{"compound": "monoclinic zirconium(IV) oxide", "space_group": "#14", "system": "(Si_Zr–F_i) defect complex, charge -1, C1 symmetry, local vibrational mode: the 3rd highest of 4", "method": "r2SCAN", "remark": "its lab check passed, but had no case like this", "ν_harm [cm⁻¹]": 962, "wavenumber ν̃ in the harmonic approximation (Si-30 replacing Si-28 on the defect's Si site) [cm⁻¹]": 954, "harmonic frequency ω with an O atom 1.60 Å away from the defect's Si labeled as ¹⁸O instead of ¹⁶O [cm⁻¹]": 938}
{"compound": "bare Rh(111)", "system": "band of the rock of CH3 bonded to C (mixed with the twist of CH2 bonded to C and Zn; the 3rd highest in wavenumber of 4 such; 3 modes per cell) at the reacting site after the step ZnEt2 → ZnEt* + Et*, 1.0 nm² cell", "method": "r2SCAN+rVV10", "remark": "such values missed their lab check in r2SCAN+rVV10; the product may have lower forms", "harmonic wave number of the lowest-energy mode in the band [cm⁻¹]": 902, "highest harmonic frequency in the band [cm⁻¹]": 934}
{"compound": "OH-terminated α-cristobalite SiO2(101) with 4.9 single Si-OH groups per nm²", "system": "band of the Hf-N stretch of N bonded to two C and Hf (mixed with the rock of CH3 bonded to N; symmetric N-C stretch of CH3 bonded to N; 2 modes per cell) at the reacting site after the step B-O-H* + Hf(NMe2)4 → B-O-Hf(NMe2)3* + HNMe2 (earlier: BCl3 binds at O-H and loses Cl as HCl, then H2O replaces the grafted group's Cl with OH, releasing HCl (twice)), slab model with a cell area of 1.6 nm²", "method": "r2SCAN+rVV10", "remark": "such values missed their lab check in r2SCAN+rVV10; the product may have lower forms", "intensity-weighted band centre (harmonic) [cm⁻¹]": 537, "harmonic wavenumber ν̃ of the deuterated analogue (D instead of H) [cm⁻¹]": 473}
{"compound": "bare (0001) β-Si3N4", "system": "F atom (in C4F5; bonded to C; F-C 1.36 Å) of reacted octafluorocyclobutane (split into C4F5 (on N and Si) and 3 × F (on Si)), adsorbate coverage of 0.67 per nm²", "method": "r2SCAN on r2SCAN+rVV10 geometries", "remark": "the surface is metastable, as it has a lower form; other products may be lower", "net Bader charge of the fluorine atom in the ground state [e]": -0.66, "Bader charge on F in the core-hole state, including the charge of the hole [e]": 0.03, "change in adsorbate Bader electron population from the ground state to the core-hole state (overestimates electron transfer)": 0.29}